Simulation summary

We ran r2SCAN+rVV10 on MnFeAl₂F₁₀ [C2/m] and found that its net spin moment is 0.64 Bohr magnetons per atom.

We ran WC on the (0001) Co₃Ga surface [P6₃/mmc] (8.1 Å film) and found that its net spin moment is 1.07 Bohr magnetons per atom.

We ran DFT (PBE) on the (112̄0) MnCdPI surface [P3m1] (7.8 Å film) (remark: doubtful: the cells may differ in a second way, such as a distortion that only some of them made, so their differences needn't come from the stated change) and found that its net spin moment is 0.74 Bohr magnetons per atom.

When the (110) B2 FeCo surface [Pm3̄m] (4.0 Å film) is calculated with DFT-LDA, the net spin moment is 2.31 Bohr magnetons per atom.

When RhCoAl₂ [P4/mmm] is calculated with WC, the net spin moment is 0.05 Bohr magnetons per atom.

We ran r2SCAN meta-GGA on the (100) NiFe surface [C2/m] (8.1 Å film) and found that its net spin moment is 1.77 Bohr magnetons per atom.

We ran HSE06 hybrid DFT on a two-dimensional crystal of MnSb₂F₁₂ [P1̄] (2 layers) and found that its net spin moment is 0.33 Bohr magnetons per atom.

When the (112̄0) PdNi surface [R3̄m] (9.3 Å film) is calculated with DFT (PBE), the net spin moment is 0.52 Bohr magnetons per atom.